Cu6Cr3RhMo4O24 (R-3) | r²SCAN | largest atom-resolved magnetic moment 2.20 μB | saturation magnetic polarisation Js 0.09 T | FM stabilisation energy against the most favourable competing order 25 meV per magnetic atom
perovskite barium tin oxide | r²SCAN | κL along the highest-κ direction at room temperature (r2SCAN, BTE) 8.42 W/m-K